ferroelectric LiNbO3 (R3c), Se on O's site by DD-RSH-CAM (remark: a further charge may be stable) -> most positive thermodynamically stable charge state 4 e, lower end of the stable charge-state range 0.00 e
rhombohedral BaTiO3 (R3m), Pd on Ba's site by DD-RSH-CAM -> most positive thermodynamically stable charge state 2 e, lower end of the stable charge-state range -2 e
lead zirconate titanate 50/50 (R3m, rhombohedral), Rh_Ti by HSE06 (remark: a charge may not be stable; a further charge may be stable) -> most positive thermodynamically stable charge state 4 e
WS2 (2H, freestanding monolayer, 2% biaxial compression) with C in place of one S atom by HSE06 -> maximum stable defect charge q_max 0.00 e, lowest accessible stable charge state q -1 e
magnesium aluminium oxide spinel, P_Al by HSE06 (remark: a further charge may be stable) -> most positive thermodynamically stable charge state 2 e, lower end of the stable charge-state range 0.00 e
rhombohedral perovskite lanthanum aluminium oxide, Ag_i by HSE06 (remark: a further charge may be stable; a lower state may be missing; this method missed its lab check) -> most positive thermodynamically stable charge state 3 e
Ga3AlP4 (P-43m, cubic), Ti_Ga, an ordered alloy by HSE06 (remark: this method missed its lab check) -> most positive thermodynamically stable charge state 1 e, lower end of the stable charge-state range -1 e
Mg3CdTe4 (P-43m), Gd on Cd's site, an ordered alloy by DD-RSH-CAM (remark: a lower state may be missing; a further charge may be stable; this method missed its lab check) -> most positive thermodynamically stable charge state 1 e, lower end of the stable charge-state range -1 e